compound, case, method, remark, segregation energy from a substitutional site in bulk Al (negative if bound) (most stable site) [eV]
Mg solute at the Σ3 (111)[1-10] STGB in fcc Al, one solute atom per 0.83 nm², RPBE, the same calculation in r2SCAN missed its lab check, -0.03